When Y3Te4 (Pm-3m) is calculated with r2SCAN+rVV10, the density is 5.68 g/cm³, the energy above competing phases is 105 meV/atom, the cohesive energy is 4.87 eV/atom and the states at Fermi level is 0.23 per eV per atom.

When ZnScAlO4 (R3m) is calculated with r2SCAN meta-GGA, the density is 4.42 g/cm³.

We ran r2SCAN meta-GGA on trigonal MgCaPH (P3m1) and found that its density is 2.11 g/cm³, its energy above competing phases is 95 meV/atom and its cohesive energy is 3.25 eV/atom.

When LiBiO3 (R3c) is calculated with rev-vdW-DF2, the density is 7.40 g/cm³ and the energy above competing phases is 10 meV/atom.

When zinc-blende CuBr is calculated with r2SCAN+rVV10, the density is 5.38 g/cm³, the energy above competing phases is 52 meV/atom and the cohesive energy is 3.11 eV/atom. Experimentally, it has a density of 5 g/cm³ and a cohesive energy of 2.9 eV per atom.

We ran r2SCAN+rVV10 on Sr14C38P7 (P-3) and found that its density is 3.53 g/cm³, its energy above competing phases is 47 meV/atom, its cohesive energy is 6.27 eV/atom and its states at Fermi level is 0.17 per eV per atom.

We ran r2SCAN meta-GGA on monoclinic InBiLi2S4 (C2/c) and found that its density is 4.73 g/cm³ and its cohesive energy is 3.40 eV/atom.

When hexagonal Th3La2Si3C (P6_3/mcm) is calculated with r2SCAN+rVV10, the density is 7.90 g/cm³, the cohesive energy is 6.17 eV/atom and the states at Fermi level is 0.746 per eV per atom.

We ran GGA-PBE on Sr2YbPt2 (P-3m1) and found that its density is 8.66 g/cm³, its energy above competing phases is 66 meV/atom, its cohesive energy is 3.96 eV/atom and its states at Fermi level is 0.65 per eV per atom.

We ran r2SCAN+D4 on trigonal Bi2Te (P-3m1) and found that its density is 9.00 g/cm³, its energy above competing phases is 155 meV/atom and its states at Fermi level is 0.59 per eV per atom.

We ran r2SCAN meta-GGA on cubic Be2CuB (Fm-3m) and found that its density is 4.71 g/cm³, its cohesive energy is 4.09 eV/atom and its states at Fermi level is 0.192 per eV per atom.

When hexagonal AgAc3GeO7 (P6_3) is calculated with r2SCAN meta-GGA, the density is 8.47 g/cm³ and the cohesive energy is 5.88 eV/atom.

When monoclinic Al2Cu4Pt (C2/m) is calculated with r2SCAN meta-GGA, the density is 9.40 g/cm³, the energy above competing phases is 35 meV/atom, the cohesive energy is 4.47 eV/atom and the states at Fermi level is 0.24 per eV per atom.

We ran r2SCAN meta-GGA on SrAg4Cd (P-6m2) and found that its density is 7.85 g/cm³, its energy above competing phases is 0 meV/atom, its cohesive energy is 2.59 eV/atom and its states at Fermi level is 0.41 per eV per atom.

When tetragonal AlCoSi (P4/nmm) is calculated with r2SCAN meta-GGA, the density is 4.63 g/cm³, the cohesive energy is 4.64 eV/atom and the states at Fermi level is 0.575 per eV per atom.

We ran r2SCAN meta-GGA on antiperovskite InLa3N (Pm-3m) and found that its density is 6.67 g/cm³, its energy above competing phases is -79 meV/atom, its cohesive energy is 4.83 eV/atom and its states at Fermi level is 0.44 per eV per atom. As measured, it has a density of 6.821 g/cm³ (cubic, calculated from X-ray lattice parameter).

We ran optB86b-vdW on triclinic NbAgI2Cl6 (P-1) (without spin polarization) and found that its density is 3.87 g/cm³.

When rhombohedral Nb4C2PS2 (R3m) is calculated with r2SCAN+rVV10, the density is 6.06 g/cm³, the cohesive energy is 6.80 eV/atom and the states at Fermi level is 0.27 per eV per atom.

We ran r2SCAN+rVV10 on orthorhombic Cu3SeS2 (Cmcm) and found that its density is 5.23 g/cm³, its cohesive energy is 3.73 eV/atom and its states at Fermi level is 0.277 per eV per atom.

When tetragonal SrHBr (P4/nmm) is calculated with r2SCAN+rVV10, the density is 4.37 g/cm³, the energy above competing phases is -53 meV/atom and the cohesive energy is 3.55 eV/atom. Experiment gives SrHBr (P4/nmm) a density of 4.22 g/cm³ (PbClF type, 298 K).

We ran r2SCAN meta-GGA on orthorhombic ZnNiC4N4 (Cmcm) (without spin polarization) and found that its density is 2.28 g/cm³ and its cohesive energy is 5.35 eV/atom.

When phenakite-type Be2GeO4 is calculated with r2SCAN+rVV10, the density is 3.91 g/cm³, the energy above competing phases is 4 meV/atom and the cohesive energy is 5.86 eV/atom. When it is measured, the density is 3.868 g/cm³ (R-3).

We ran r2SCAN meta-GGA on cubic AlRu2Ge (Fm-3m) and found that its density is 9.44 g/cm³, its cohesive energy is 5.52 eV/atom and its states at Fermi level is 0.462 per eV per atom.

When RuGaAl (I4mm) is calculated with r2SCAN+rVV10, the density is 8.01 g/cm³, the energy above competing phases is 30 meV/atom, the cohesive energy is 5.07 eV/atom and the states at Fermi level is 0.05 per eV per atom.

When Nb3AsSe3 (P63/m) is calculated with r2SCAN meta-GGA, the density is 6.44 g/cm³, the energy above competing phases is 3 meV/atom, the cohesive energy is 5.21 eV/atom and the states at Fermi level is 0.53 per eV per atom.

We ran r2SCAN meta-GGA on hexagonal TaAuS2 (P-6m2) and found that its density is 9.88 g/cm³, its energy above competing phases is 2 meV/atom, its cohesive energy is 5.22 eV/atom and its states at Fermi level is 0.09 per eV per atom.

When orthorhombic Cs2GeI3Cl (Imm2) is calculated with r2SCAN+rVV10, the density is 4.13 g/cm³, the energy above competing phases is 10 meV/atom and the cohesive energy is 2.94 eV/atom.

When hexagonal In3BiY2O9 (P6_3cm) is calculated with r2SCAN meta-GGA, the density is 6.77 g/cm³, the energy above competing phases is 28 meV/atom and the cohesive energy is 5.29 eV/atom.

When rock-salt NaI is calculated with r2SCAN meta-GGA, the density is 3.69 g/cm³, the energy above competing phases is -795 meV/atom and the cohesive energy is 2.65 eV/atom. In the lab, it shows a density of 3.667 g/cm³ (NaCl type, 293 K, X-ray) and a cohesive energy of 2.6 eV per atom (from formation heats).

We ran r2SCAN meta-GGA on tetragonal Rh3Fe (I4/mmm) and found that its density is 11.25 g/cm³, its energy above competing phases is 27 meV/atom, its cohesive energy is 5.34 eV/atom and its states at Fermi level is 0.72 per eV per atom.

We ran r2SCAN+rVV10 on trigonal Sr2TeCl2 (P-3m1) and found that its density is 3.93 g/cm³, its energy above competing phases is 16 meV/atom and its cohesive energy is 4.36 eV/atom.

When Cs2S2O7 (C2) is calculated with r2SCAN meta-GGA, the density is 2.92 g/cm³, the energy above competing phases is 19 meV/atom and the cohesive energy is 4.26 eV/atom.